Simulation summary

When rock salt lanthanum antimonide (+1% (001) biaxial strain) is calculated with PBE, the energy difference ΔE with respect to the unstrained lattice is 2.820 meV atom⁻¹ and the direction-averaged in-plane stress σ<sub>ip</sub> (positive for tension) is 1.288 GPa.
We ran PBE on Hf3RuN4 in R-3m (on the lattice of Hf3NbN4) and found that its ⟨d<sub>NN</sub>⟩ is 2.237 Å and its ⟨d⟩ from the Ru site to its 6 NNs is 2.174 Å.
When ScMoN3 in P4mm is calculated with PBE (remark: doubtful), the electronic DOS in a window of about ±0.2 eV centered on the Fermi energy is 0.050 states/eV per atom.
When Ga<sub>2</sub>AlAs<sub>3</sub> in #8 is calculated with GFN1-xTB (tight binding), the volume per atom is 23.2 Å³/atom.